DFT results

Cu at the Σ3 (112) symmetric tilt boundary with a [1-10] tilt axis in fcc aluminum, substituting for Al, 2.56 solute atoms per nm² / LAK + Landauer transport (remark: the same calculation in r2SCAN missed its lab check on pure metals' clean boundaries; the solute changed the boundary's structure; may not be converged) / ΔRA relative to the clean boundary: -0.005 fΩ m² / RA: 0.346 fΩ m² / mean electron reflectance: 32.4 % / Landauer conductance per unit area: 0.9367 ×10¹⁵ S/m²
Ru at the Σ3 (112) symmetric tilt boundary with a [1-10] tilt axis in fcc rhodium, substituting for Rh, 5.65 solute atoms per nm² / r2SCAN + Landauer transport (remark: this method missed its lab check on pure metals' clean boundaries; the solute hardly binds there; the solute's site lies off the boundary plane; may not be converged) / ΔRA relative to the clean boundary: 0.062 fΩ m² / RA: 0.430 fΩ m² / mean electron reflectance: 49.9 % / Landauer conductance per unit area: 1.160 ×10¹⁵ S/m²
Sn at the (11-22)[1-100] symmetric tilt boundary in hexagonal close-packed Ru, substituting for Ru, 4.23 solute atoms per nm² / PBEsol + Landauer transport (remark: the same calculation in r2SCAN missed its lab check on pure metals' clean boundaries; may not be converged) / ΔRA relative to the clean boundary: 0.291 fΩ m² / RA: 0.685 fΩ m² / mean electron reflectance: 53.3 % / Landauer conductance per unit area: 0.7791 ×10¹⁵ S/m²
Zn at the Σ5 (001) twist grain boundary in fcc Ir, substituting for Ir, 2.71 solute atoms per nm² / LAK + Landauer transport (remark: the same calculation in r2SCAN missed its lab check on pure metals' clean boundaries; may not be converged) / ΔRA relative to the clean boundary: 0.222 fΩ m² / RA: 0.845 fΩ m² / mean electron reflectance: 62.7 % / Landauer conductance per unit area: 0.7421 ×10¹⁵ S/m²
Co substituting for Sc at the Σ3 (112)[1-10] symmetric tilt grain boundary in L12 Al3Sc, 0.61 solute atoms per nm² / r2SCAN + Landauer transport (remark: this method missed its lab check on pure metals' clean boundaries; may not be converged) / ΔRA relative to the clean boundary: 0.16 fΩ m² / RA: 1.94 fΩ m² / mean electron reflectance: 52.2 % / Landauer conductance per unit area: 0.2689 ×10¹⁵ S/m²
F at the Σ9 (114)[1-10] symmetric tilt grain boundary in bcc W, interstitial, 2.35 solute atoms per nm² / LAK + Landauer transport (remark: the same calculation in r2SCAN missed its lab check on pure metals' clean boundaries; the functionals differ widely on the added resistance; may not be converged) / ΔRA relative to the clean boundary: 0.57 fΩ m² / RA: 2.11 fΩ m² / mean electron reflectance: 61.8 % / Landauer conductance per unit area: 0.2923 ×10¹⁵ S/m²
phosphorus at the Σ27 (115)[1-10] symmetric tilt grain boundary in fcc Cu, substituting for Cu, 3.01 solute atoms per nm² / LAK + Landauer transport (remark: the same calculation in r2SCAN missed its lab check on pure metals' clean boundaries; may depend on the cell's size; may not be converged; the boundary changed form in its last relaxation) / ΔRA relative to the clean boundary: 0.253 fΩ m² / RA: 0.377 fΩ m² / mean electron reflectance: 29.8 % / Landauer conductance per unit area: 0.7909 ×10¹⁵ S/m²
Al-site Co in the Σ5 (210)/[001] symmetric tilt GB of RuAl with the CsCl structure, 0.84 solute atoms per nm² / r2SCAN + Landauer transport (remark: this method missed its lab check on pure metals' clean boundaries; what a magnetic solute adds depends strongly on the functional; the functionals differ on the solute's moment; may not be converged) / ΔRA relative to the clean boundary: 0.050 fΩ m² / RA: 1.86 fΩ m² / mean electron reflectance: 71.3 % / Landauer conductance per unit area: 0.3837 ×10¹⁵ S/m²